DFT results

1. second transition state in the aqueous oxidation of the Si-Si bond of Si(OH)3-SiH2BH3⁻ (a cluster model of boron-doped silicon) by H2O2, 3 further explicit waters, etchant at 1 mol/L, multistep oxidation; at this point: Si-O forms, Si-Si breaks, O-O breaks and 2 H transfers: B3LYP-D4/C-PCM silicon–silicon separation along the bond to the leaving group 2.430 Å, imaginary frequency (absolute value) 445 cm-1
2. first transition state in the aqueous cleavage of the Si-Si bond of Si(GeH3)(SiH3)(OH)-SiH3 (a cluster model of SiGe) by water, 3 further explicit waters, in pure water, direct path with no adduct; at this point: Si-O forms, Si-Si breaks and H transfer: B3LYP-D4/C-PCM silicon–silicon separation along the bond to the leaving group 3.587 Å, imaginary frequency (absolute value) 46 cm-1, Si-O distance (forming bond) 1.693 Å, attack angle relative to the bond to the leaving group 170 °
3. first transition state in the aqueous cleavage of the Si-Si bond of SiH(OH)-SiH2 in the ring SiH(OH)(SiH2)4 (a cluster model of amorphous silicon) by OH⁻, 3 further explicit waters, etchant at 1 mol/L, direct path with no adduct; at this point: Si-O forms, Si-Si breaks and H transfer: B3LYP-D4/C-PCM silicon–silicon separation along the bond to the leaving group 2.425 Å, imaginary frequency (absolute value) 112 cm-1, Si-O distance (forming bond) 2.244 Å, attack angle relative to the bond to the leaving group 176 °
4. first intermediate in the aqueous cleavage of the Si-Si bond of SiH(GeH3)(SiH3)-SiH3 (a cluster model of SiGe) by OH⁻, 3 further explicit waters, etchant at 1 mol/L, associative path; at this point: adduct: B3LYP-D4/C-PCM silicon–silicon separation along the bond to the leaving group 2.333 Å, new-bond length d(Si–O) 1.776 Å, bond angle between the newly attached and departing groups 104 °
5. the intermediate in the aqueous oxidation of the Si-Si bond of Si(OH)-Si under the dimer of a nine-atom cage cut from Si(100) and capped with H (a cluster model of silicon) by peracetic acid, 3 further explicit waters, etchant at 1 mol/L, multistep oxidation; at this point: adduct: B3LYP-D4/C-PCM silicon–silicon separation along the bond to the leaving group 2.400 Å
6. the first transition state in the aqueous cleavage of the Si-Si bond of SiH(SiH3)2-SiH3 (a cluster model of silicon) by OH⁻ with N(CH3)4⁺, 3 further explicit waters, etchant at 1 mol/L, its parts already together, associative path; at this point: Si-O forms: B3LYP-D4/C-PCM silicon–silicon separation along the bond to the leaving group 2.404 Å, imaginary frequency (absolute value) 113 cm-1, Si-O distance (forming bond) 2.306 Å, attack angle relative to the bond to the leaving group 175 °
7. third transition state in the aqueous cleavage of the Si-Si bond of SiH(OH)-SiH2 in the ring SiH(OH)(SiH2)3 (a cluster model of amorphous silicon) by F⁻, 3 further explicit waters, etchant at 1 mol/L, associative path; at this point: H transfer: B3LYP-D4/C-PCM silicon–silicon separation along the bond to the leaving group 3.900 Å, imaginary frequency (absolute value) 1045 cm-1
8. first transition state in the aqueous cleavage of the Si-Si bond of SiH(OH)-SiH2 in the ring SiH(OH)(SiH2)4 (a cluster model of amorphous silicon) by water, 3 further explicit waters, in pure water, direct path with no adduct; at this point: Si-O forms, Si-Si breaks and H transfer: B3LYP-D4/C-PCM silicon–silicon separation along the bond to the leaving group 3.067 Å, imaginary frequency (absolute value) 88 cm-1, Si-O distance (forming bond) 1.729 Å, attack angle relative to the bond to the leaving group 177 °
9. second transition state in the aqueous oxidation of the Si-Si bond of Si(SiH3)(PH2)(OH)-SiH3 (a cluster model of silicon with phosphorus) by H2O2, 3 further explicit waters, etchant at 1 mol/L, multistep oxidation; at this point: Si-O forms, Si-Si breaks, O-O breaks and 2 H transfers: B3LYP-D4/C-PCM silicon–silicon separation along the bond to the leaving group 2.452 Å, imaginary frequency (absolute value) 172 cm-1
10. the second transition state in the aqueous cleavage of the Si-Si bond of Si(OH)3-SiH3 (a cluster model of silicon) by F⁻ with NH4⁺, 3 further explicit waters, etchant at 1 mol/L, its parts already together, associative path; at this point: Si-Si breaks: B3LYP-D4/C-PCM silicon–silicon separation along the bond to the leaving group 3.138 Å, imaginary frequency (absolute value) 131 cm-1
11. second intermediate in the aqueous cleavage of the Si-Si bond of Si(SiH3)(OH)2-SiH3 (a cluster model of silicon) by F⁻ with NH4⁺, 3 further explicit waters, etchant at 1 mol/L, its parts already together, associative path; at this point: with the bond broken and a new group on the center: B3LYP-D4/C-PCM silicon–silicon separation along the bond to the leaving group 4.131 Å, new-bond length d(Si–F) 1.632 Å, bond angle between the newly attached and departing groups 128 °
12. second transition state in the aqueous cleavage of the Si-Si bond of Si(SiH3)(OH)2-SiH3 (a cluster model of silicon) by water (helped by ethylenediamine), 3 further explicit waters, etchant at 1 mol/L, associative path; at this point: Si-Si breaks: B3LYP-D4/C-PCM silicon–silicon separation along the bond to the leaving group 2.944 Å, imaginary frequency (absolute value) 109 cm-1
13. the reactant complex of the gas-phase oxidative addition RhCl(CO)2 + Si2H6 → Rh(SiH3)2Cl(CO)2, singlet: ωB97X-D3(BJ) breaking Si–Si bond length 2.33 Å, Mayer index for the Si–Si bond that undergoes scission 0.90, Rh–Si distance for the shorter bond formed in the reaction 2.50 Å, Rh–Si bond order (Mayer) for the shorter of the bonds formed in the reaction 0.44, Rh-Si distance, longer of the reaction's new bonds 3.15 Å, MBO of the longer Rh–Si bond formed by the reaction 0.09
14. first transition state in the aqueous cleavage of the Si-Si bond of Si(OH)F2-SiH3 (a cluster model of silicon) by F⁻, 3 further explicit waters, etchant at 1 mol/L, associative path; at this point: Si-F forms: B3LYP-D4/C-PCM silicon–silicon separation along the bond to the leaving group 2.327 Å, imaginary frequency (absolute value) 123 cm-1, Si-F distance (forming bond) 2.331 Å, attack angle relative to the bond to the leaving group 74 °
15. first transition state in the aqueous oxidation of the Si-Si bond of Si(SiH3)F2-SiH3 (a cluster model of silicon) by peracetic acid with HF, 3 further explicit waters, etchant at 1 mol/L, its parts already together, multistep oxidation; at this point: Si-O forms and H transfer: B3LYP-D4/C-PCM silicon–silicon separation along the bond to the leaving group 2.345 Å, imaginary frequency (absolute value) 330 cm-1, Si-O distance (forming bond) 2.232 Å, attack angle relative to the bond to the leaving group 81 °
16. the transition state in the aqueous cleavage of the Si-Si bond of SiH2(SiH3)-SiH3 (a cluster model of silicon) by HCl, 3 further explicit waters, etchant at 1 mol/L, its parts already together, direct path with no adduct; at this point: Si-Cl forms, Si-Si breaks and H transfer: B3LYP-D4/C-PCM silicon–silicon separation along the bond to the leaving group 3.256 Å, imaginary frequency (absolute value) 235 cm-1, Si-Cl distance (forming bond) 2.156 Å, attack angle relative to the bond to the leaving group 165 °
17. second transition state in the aqueous oxidation of the Si-Si bond of SiH2(OH)-SiH2PH2 (a cluster model of phosphorus-doped silicon) by HO2⁻, 3 further explicit waters, etchant at 1 mol/L, multistep oxidation; at this point: Si-O forms, Si-Si breaks, O-O breaks and H transfer: B3LYP-D4/C-PCM silicon–silicon separation along the bond to the leaving group 2.493 Å, imaginary frequency (absolute value) 316 cm-1
18. the intermediate in the aqueous oxidation of the Si-Si bond of SiH2(OH)-Si(GeH3)3 (a cluster model of SiGe) by HO2⁻, 3 further explicit waters, etchant at 1 mol/L, multistep oxidation; at this point: adduct: B3LYP-D4/C-PCM silicon–silicon separation along the bond to the leaving group 2.388 Å
19. the second transition state in the aqueous cleavage of the Si-Si bond of Si(SiH3)3-SiH3 (a cluster model of silicon) by OH⁻, 3 further explicit waters, etchant at 1 mol/L, direct path with no adduct; at this point: H transfer: B3LYP-D4/C-PCM silicon–silicon separation along the bond to the leaving group 3.992 Å, imaginary frequency (absolute value) 818 cm-1
20. gaseous Si(SiMe3)(OMe)3: PBE0-D3(BJ) Si-Si distance (centre to ligand) 2.343 Å, d_min(Si-O), central atom to ligand 1.639 Å, longest Si-O bond length, centre to ligand 1.649 Å, q(Si) of the central atom, IAO 1.40 e, q(Si) of the central atom from Bader analysis 2.00 e
21. first intermediate in the aqueous cleavage of the Si-Si bond of SiH2(OH)-Si(SiH3)2GeH3 (a cluster model of SiGe) by HF2⁻, 3 further explicit waters, etchant at 1 mol/L, associative path; at this point: adduct: B3LYP-D4/C-PCM silicon–silicon separation along the bond to the leaving group 2.359 Å
22. second transition state in the aqueous oxidation of the Si-Si bond of Si(OH)-Si across the dimer of a nine-atom cage cut from Si(100) and capped with H (a cluster model of silicon) by H2O2, 3 further explicit waters, etchant at 1 mol/L, multistep oxidation; at this point: Si-O forms, Si-Si breaks, O-O breaks and 2 H transfers: B3LYP-D4/C-PCM silicon–silicon separation along the bond to the leaving group 2.555 Å, imaginary frequency (absolute value) 335 cm-1
23. first intermediate in the aqueous cleavage of the Si-Si bond of Si(SiH3)F2-SiH3 (a cluster model of silicon) by HF, 6 further explicit waters, etchant at 1 mol/L, associative path; at this point: adduct: B3LYP-D4/C-PCM silicon–silicon separation along the bond to the leaving group 2.352 Å
24. SiH2(OH)-SiH2OH(aq), unreacted, with the bond to be attacked shown as a dash: B3LYP-D4/C-PCM silicon–silicon separation along the bond to the leaving group 2.352 Å
25. first transition state in the aqueous cleavage of the Si-Si bond of SiH(SiH3)2-SiH3 (a cluster model of silicon) by water (helped by F⁻), 3 further explicit waters, etchant at 1 mol/L, associative path; at this point: Si-O forms and 2 H transfers: B3LYP-D4/C-PCM silicon–silicon separation along the bond to the leaving group 2.338 Å, imaginary frequency (absolute value) 111 cm-1, Si-O distance (forming bond) 2.231 Å, attack angle relative to the bond to the leaving group 87 °
26. second transition state in the aqueous cleavage of the Si-Si bond of SiH2(OH)-SiH2CH3 (a cluster model of carbon-doped silicon) by HF2⁻, 3 further explicit waters, etchant at 1 mol/L, associative path; at this point: Si-Si breaks and 2 H transfers: B3LYP-D4/C-PCM silicon–silicon separation along the bond to the leaving group 3.144 Å, imaginary frequency (absolute value) 74 cm-1
27. first transition state in the aqueous cleavage of the Si-Si bond of Si(SiH3)(OH)F-SiH3 (a cluster model of silicon) by HF2⁻, 3 further explicit waters, etchant at 1 mol/L, associative path; at this point: Si-F forms and H transfer: B3LYP-D4/C-PCM silicon–silicon separation along the bond to the leaving group 2.345 Å, imaginary frequency (absolute value) 66 cm-1, Si-F distance (forming bond) 2.277 Å, attack angle relative to the bond to the leaving group 78 °
28. the second transition state in the aqueous cleavage of the Si-Si bond of SiH-Si across the dimer of a nine-atom cage cut from Si(100) and capped with H (a cluster model of silicon) by HF, 3 further explicit waters, etchant at 1 mol/L, direct path with no adduct; at this point: H transfer: B3LYP-D4/C-PCM silicon–silicon separation along the bond to the leaving group 5.023 Å, imaginary frequency (absolute value) 533 cm-1
29. first intermediate in the aqueous cleavage of the Si-Si bond of Si(OH)3-SiH3 (a cluster model of silicon) by OH⁻, 2 further explicit waters, etchant at 1 mol/L, associative path; at this point: adduct: B3LYP-D4/C-PCM silicon–silicon separation along the bond to the leaving group 2.367 Å
30. the third transition state in the aqueous cleavage of the Si-Si bond of Si(SiH3)(SnH3)(OH)-SiH3 (a cluster model of SiGeSn) by F⁻, 3 further explicit waters, etchant at 1 mol/L, associative path; at this point: H transfer: B3LYP-D4/C-PCM silicon–silicon separation along the bond to the leaving group 4.029 Å, imaginary frequency (absolute value) 848 cm-1
31. first transition state in the aqueous cleavage of the Si-Si bond of SiH(OH)2-SiH3 (a cluster model of silicon) by HF2⁻, 3 further explicit waters, etchant at 1 mol/L, associative path; at this point: Si-F forms: B3LYP-D4/C-PCM silicon–silicon separation along the bond to the leaving group 2.340 Å, imaginary frequency (absolute value) 88 cm-1, Si-F distance (forming bond) 2.556 Å, attack angle relative to the bond to the leaving group 70 °
32. second intermediate in the aqueous cleavage of the Si-Si bond of Si(OH)3-SiH3 (a cluster model of silicon) by F⁻, 4 further explicit waters, etchant at 1 mol/L, associative path; at this point: with the bond broken and a new group on the center: B3LYP-D4/C-PCM silicon–silicon separation along the bond to the leaving group 4.326 Å, new-bond length d(Si–F) 1.612 Å, bond angle between the newly attached and departing groups 145 °